First-principles data

α-cristobalite SiO₂(101) surface with a single-silanol density of 4.9 nm⁻², reaction O-Sb(NMe2)2* + H2O → O-Sb(NMe2)(OH)* + HNMe2 (co-reactant's ligand exchange; following O-H* + Sb(NMe2)3 → O-Sb(NMe2)2* + HNMe2; the grafted Sb is bonded to one O of the surface), 1.63 nm² cell by rev-vdW-DF2//r²SCAN+rVV10 (remark: not checked against measurements) -> adsorption energy before reaction (negative if bound) -0.63 eV
the reaction Si2Cl6* → SiCl2SiCl3* + Cl* on Si-terminated NbSi2(10-12) precovered with 7.8 Cl per nm², 1.53 nm² cell by RPBE//rev-vdW-DF2 (remark: the surface itself rearranges; counts from the reactant's rearranged layer; only an estimate, as no saddle converged; it binds differently on the clean surface) -> energy of the transition state less that on the clean surface, both relative to the gas 2.83 eV